r2SCAN+rVV10 predicts that the (10-17) face of Sr$_3$Zn$_2$As$_2$Se$_2$ (R-3m, rhombohedral) has a surface energy per unit area of 0.5 J/m2.

r2SCANh gives ordered Mg$_{0.75}$Cd$_{0.25}$O (Pmn2$_1$, orthorhombic) a mean atomic volume of 13 Å^3/atom.

hybrid DFT (HSE06) predicts that CaGe2O5 (P-1) has a calculated VBM–CBM gap of 4.6 eV.

r2SCAN+rVV10 predicts that ordered In$_{0.5}$Ga$_{0.25}$Al$_{0.25}$As (I-4, tetragonal) has a theoretical density of 5.16 g/cm^3 and a cohesive energy of 3.48 eV atom⁻¹.

hybrid DFT (HSE06) gives Sr$_4$Bi$_2$ScAlO$_{12}$ (P-1, triclinic) a calculated band gap with SOC of 3.13 eV.

DFT (r2SCAN) predicts that ScTa$_3$N$_4$ (scandium tantalum nitride) (P-3m1, trigonal) has a shear modulus of 174 GPa and a Young's modulus (Y) of 443 GPa.

DFT (r2SCAN) predicts that Tl2HfO3 (P21/m) has a Wulff-shape surface energy Σγ_hkl A$_{hkl}$/ΣA_hkl of 0.26 J/m2, a relative area of the most exposed facet family in the Wulff construction of 41 %, a flatness of the equilibrium crystal shape of 1.27, a degree of elongation of the equilibrium particle shape of 1.97 and a formation energy of a 5 nm nanoparticle of -2.123 eV atom⁻¹.

r2SCAN+U gives LiMg$_3$Ti$_7$PO$_{16}$ (P1, triclinic) a maximum atomic magnetic moment μ$_{max}$ of 1.04 Bohr magnetons, a saturation magnetization of 0.00 T and a FM stabilisation energy against the most favourable competing order of -9 meV per magnetic atom.